First-principles data

With rMS-RPBEl, we obtain for the (10$\bar{1}$0) facet of Sc$_3$Rh$_2$In$_3$ (space group P$\bar{6}$2m, No. 189) (slab thickness = 6.4 Å) a DOS near E$_F$ (about ±0.2 eV) of 0.860 states/eV per atom.

With PET-MAD-S 1.6 (machine-learned potential), we obtain for Ga$_2$Al$_2$PSb$_3$ (space group Cm, No. 8) a lowest zone-center optical phonon frequency (negative if imaginary) of 51.93 cm⁻¹.

With DFT (PBEsol), we obtain for $\mathrm{S_{i}}^{0}$ in BaSi$_2$ (space group P6/mmm, No. 191) (36-atom cell, Ba-rich growth conditions) a ΔE$_f$ of 0.63 eV.

Calculations on the (0001) surface of Rh2Pt (space group P-3m1) (13.2 Å film) with r2SCAN meta-GGA yield an average nearest-neighbour interatomic distance of 2.697 Å, a film thickness measured between the outermost atomic centers of 11.05 Å and a closest atom–atom distance of 2.659 Å.